Compound; Case; Method; Remark; Result
reaction Cu(hfac)(vtms)(g) + 7/2 N2O(g) → Cu(s) + vtms(g) + 5/4 CF4(g) + 7/4 CO2(g) + 2 CO(g) + 7/2 N2(g) + HF(g); hfac: hexafluoroacetylacetonate, vtms: vinyltrimethylsilane, SiC5H12; r²SCAN+rVV10//rev-vdW-DF2; this method missed its lab check, putting depositions too far uphill; "ZPE-uncorrected reaction energy (electronic energies only) -7.33 eV; reaction free energy ΔG(T = 200 °C, pi = 1 bar for each gas) -12.21 eV; reaction free energy ΔG(T = 300 °C, pi = 1 bar for each gas) -13.13 eV; reaction free energy ΔG(T = 400 °C, pi = 1 bar for each gas) -14.05 eV"
H2O(ads) → OH(ads) + H(ads) on Me-amd-precovered (2.5 nm⁻²) Ir(111); 1.61 nm² cell, Me-amd: N,N'-dimethylacetamidinate; optB88-vdW//rev-vdW-DF2; not checked against measurements; reaction energy with each species adsorbed separately 0.27 eV